compound  space group  system  functional  remark  result
Si  Fd-3m  O on Si's site at the Lomer edge dislocation, Burgers vector 1/2⟨110⟩, line along ⟨110⟩, glide plane (001), core structure: 5/7 ring, one defect per 15.4 Å of line  DFT-r2SCAN  this method missed its lab check; the crystal between the cell's cores is strongly sheared  binding energy to the dislocation in charge state 0 (positive = attractive) 1.61 eV
GaN  P6_3mc  tin on the gallium site at the undissociated basal-plane screw dislocation, Burgers vector 1/3⟨11-20⟩, line along ⟨11-20⟩, core structure: shuffle set, in the middle of a six-membered ring, one defect per 12.7 Å of line  DFT-r2SCAN  this method missed its lab check in Si  binding energy to the dislocation in charge state +1 (positive = attractive) 0.55 eV
SiC  F-43m  N replacing Si at a full screw dislocation, Burgers vector 1/2⟨110⟩, line along ⟨110⟩, core structure: glide set, reconstructed with a double period, one defect per 12.3 Å of line  DFT-r2SCAN  this method missed its lab check in Si; the core shifts or is rebuilt, so it depends on the defects' spacing  Eb to the dislocation (Eb > 0 attractive), EF − E_VBM = 0.28 eV 3.09 eV; Eb to the dislocation (Eb > 0 attractive), EF − E_VBM = 1.72 eV 3.32 eV
GaAs  F-43m  Zn on Ga's site at the As core of the perfect 60° dislocation, Burgers vector 1/2⟨110⟩, line along ⟨110⟩, glide plane (111), core structure: glide set, with a 5/7 ring and a single period, one defect per 16.0 Å of line  HSE06 on r2SCAN geometries  the same calculation in r2SCAN missed its lab check in Si; includes the potential of a charged line, which depends on the cell  Eb to the dislocation (Eb > 0 attractive), EF − E_VBM = 0.17 eV 1.15 eV; Eb to the dislocation (Eb > 0 attractive), EF − E_VBM = 1.08 eV 0.30 eV
InP  F-43m  Te substituting for P at the P core of a 30° Shockley partial, Burgers vector 1/6⟨112⟩, line along ⟨110⟩, glide plane (111), core structure: glide set, with its core atoms paired along the line, one defect per 16.7 Å of line  dielectric-dependent r2SCAN hybrid on r2SCAN geometries  the same calculation in r2SCAN missed its lab check in Si; includes the potential of a charged line, which depends on the cell  binding energy to the dislocation in charge state +1 (positive = attractive) 0.10 eV